vdW-DF-C09 predicts that Ba4Y4SbAs3 (Amm2, no. 38) (remark: doubtful: it includes the strain energy of another functional's geometry) has a ΔH_mix relative to BaYAs (I4/mmm) and BaYSb (I4/mmm) of 10.15 meV per atom.